a self-trapped hole center in the peroxide configuration (q = +2) in amorphous In-Ga-Zn oxide (4:1:1 cation ratio) (on atoms within a few Å of an O site at the top of the valence band, originally bonded to Zn at 2.01 Å, Zn at 2.02 Å, In at 2.13 Å, In at 2.27 Å, Fermi level at the conduction band minimum, against the perfect film) was studied in DD-PBE0 (remark: a learned potential made the glass; not checked against measurements, and a related check on crystals missed; one site in one model), where its E_form, charge state +2 equals 2.83 eV.
Within CCSD(T)//PBE0-D3(BJ), the gas-phase reaction TePh2 → TePh + Ph (remark: not checked against measurements) is found to have a BDE_298 of 269.4 kJ mol⁻¹.
Within r2SCAN+rVV10//rev-vdW-DF2, the reaction CH4* → CH3* + H* on Si-terminated NbSi2(10-12) (remark: not checked against measurements) is found to have an energy of reaction with all species adsorbed separately of -0.58 eV.
Within hybrid DFT (HSE06), the Vac_O defect in HZO (space group Pc, monoclinic) (2Hf+2Zr-coordinated O site (mean 2.19 Å), net spin polarization 0 μB in the 0 charge state and 1 μB in the -1 charge state, 0 state taken in its metastable configuration) (remark: from an extrapolated curve; such barriers missed their lab check, and real ones can be far lower) is found to have a classical barrier to electron trapping by the defect in charge state 0, from configuration-coordinate curves of 0.02 eV and a Marcus electron-capture barrier, q = 0 of 0.02 eV.